transition-state theory on optB88-vdW//r²SCAN+rVV10 run on clean Mo(110), reaction MoO2Cl2 → MoO2Cl* + Cl* at a full inhibitor layer of thiophene (bound by thiophene → C4H4S*; 2.6 per nm²), less one molecule per cell,, at a gas pressure of 10 Pa, in a 1.54 nm² simulation cell (remark: not checked against measurements; the product can fall back, so it assumes a further step that takes 1 s; with estimated vibrations) finished: log10(net TOF / s⁻¹) at 250 °C, without competing reactions = -4.6, log10(net TOF / s⁻¹) at 400 °C, without competing reactions = -3.6, log10(net TOF / s⁻¹) at 550 °C, without competing reactions = -2.9
r²SCAN+rVV10 run on Ge(111) surface covered with adsorbed chlorine, reaction SiH2(g) + Cl* → SiH2Cl* (insertion in a surface bond) at a surface Ge atom, in-plane supercell area 1.25 nm² (remark: a structure isn't fully relaxed) finished: ZPE(adsorbed state before reaction) − ZPE(separated reactants) = 0.09 eV
rev-vdW-DF2//r²SCAN+rVV10 run on α-SiO₂(0001) (quartz, bare siloxane termination + 3.5 adsorbed HBr per nm²), 1.44 nm² slab cell (remark: a rebuilt layer, which a real surface needn't reach) finished: shift of the vacuum level from the unmodified surface, relative to the potential deep in the slab = -0.62 eV
LAK on r²SCAN geometries run on low-density non-crystalline InGaZnO₄ (mass density 4.75 g/cm³), O atom (bonded to 2 In and 1 Ga; 3.90 Å from the defect) at interstitial H (charge +1; as a hydroxyl; nearest metals Ga at 2.4 Å, In at 2.7 Å, Ga at 3.3 Å, Zn at 3.5 Å and Ga at 3.7 Å) (remark: such values missed their lab check; a learned potential made the glass) finished: nuclear quadrupole coupling constant C_Q of ¹⁷O = 5.36 MHz